First-principles data

calcium zirconate (CaZrO3) [R-3], (0001)-oriented surface, slab: large | the study of adsorption in HSE06 (starting from r2SCAN's structures) | HSE06 adsorption energy of F: 1.67 eV
CaCdHf2O6 [Pmc2_1], (010)-oriented surface | the study of adsorption in HSE06 (starting from r2SCAN's structures) | HSE06 adsorption energy of F: 0.78 eV
SrBe3O4 [P-62c], (10-10)-oriented surface | the study of adsorption in HSE06 (starting from r2SCAN's structures) | HSE06 adsorption energy of F: 1.38 eV
CaMgHf2O6 [R-3], (0001)-oriented surface | the study of adsorption in HSE06 (starting from r2SCAN's structures) | HSE06 adsorption energy of F: 2.10 eV
zinc zirconate (ZnZrO3) [R-3], (0001)-oriented surface, slab: large | the study of adsorption in HSE06 (starting from r2SCAN's structures) | HSE06 adsorption energy of F: 2.48 eV
Ca2Zr3O8 [C2/m], (100)-oriented surface, slab: large | the study of adsorption in HSE06 (starting from r2SCAN's structures) | HSE06 adsorption energy of F: 1.96 eV
SrCdHf2O6 [P4_2/nmc], (100)-oriented surface | the study of adsorption in HSE06 (starting from r2SCAN's structures) | HSE06 adsorption energy of F: 0.37 eV
Hf3ZrO8 [I-42m], (001) surface, slab: large | the study of adsorption in HSE06 (starting from r2SCAN's structures) (remark: on one of two sides that nearly tie) | HSE06 adsorption energy of F: 1.40 eV
GaAl5O9 [C2/m], (100)-oriented surface | the study of adsorption in HSE06 (starting from r2SCAN's structures) | HSE06 adsorption energy of F: 2.49 eV